r2SCAN ΔSCF gives Tc on Ga's site in zinc-blende GaP (space group F-43m) (charge 0, atom: Ga with 4 P at 2.36 to 2.38 Å, 3.9 Å from the defect) (remark: such values missed their lab check, which had only other elements; one k-point can split like atoms by about 0.3 eV) a Ga 2p core-level shift relative to the perfect crystal of -0.11 eV, a Ga 2p initial-state CLS vs. defect-free bulk of -0.04 eV and a final-state relaxation contribution to the Ga 2p BE shift from the perfect-lattice value of -0.07 eV. ωB97M-V/SMD//B3LYP-D4 gives the aqueous cleavage of the Cd-Te bond of Cd(OH)(H2O)2-TeH (a cluster model of CdTe) by HCl (3 further explicit waters, etchant at 1 mol/L, its parts already together, a path on which the metal first binds the new group) (remark: this method missed its lab check; the change with temperature is unreliable; the metal has fewer neighbors than in many solids, so may react far more easily than its film; the metal may hold too few waters; ωB97M-V's barriers on metals are below measured ones) a Gibbs free energy of activation ΔG‡ at 80 °C for the greatest climb from the reactants or any previously reached minimum of 57.0 kJ/mol and a log10 of the reaction rate per bond in 1/s from the Eyring equation at 80 °C with the preassociated etchant complex at 1 M of 4.4. r2SCAN gives an O atom (bonded to 1 In, 1 Ga and 1 Zn; 3.79 Å from the defect) at an O vacancy with one H 2.8 Å away (charge -1; as H on metal; the missing O was bonded to 3 In; the metals nearest to the vacant site are In at 1.6 Å, In at 1.8 Å, In at 2.3 Å, In at 3.2 Å and Ga at 3.6 Å) in non-crystalline In–Ga–Zn oxide with [In]:[Ga]:[Zn] = 3:1:1 (remark: not checked against measurements; a learned potential made the glass; it may ionize in a larger cell; metals trap two of the electrons, and in HSE06 such forms are almost never as stable as charge +1; without the cell's charged background, about 0.2 eV higher per unit of positive charge; with the core hole its sign may differ) an initial-state O 1s binding energy relative to the average for oxygen in the defect-free film of -0.07 eV and an O 1s binding energy shift in the initial-state approximation, relative to the same atom without the defect of -0.31 eV. r2SCAN-D4/SMD//B3LYP-D4 predicts that Si–O bond cleavage in SiF3-OAl(OH)2(H2O) (aluminum silicate cluster model) by OH⁻ in aqueous solution (3 additional explicit H₂O, etchant at 1 mol L⁻¹, associative reaction path) (remark: this method missed its lab check; rough, as its top isn't a saddle; the metal has fewer neighbors than in many solids, so may react far more easily than its film; the metal may hold too few waters; forms with a further bridge, which can be much lower, were left out) has a Gibbs free energy of activation ΔG‡ at 25 °C for the greatest climb from the reactants or any previously reached minimum of 32.8 kJ/mol and a log10(k_Eyring/s⁻¹) per bond at 25 °C with 1 mol/L etchant of 7.1.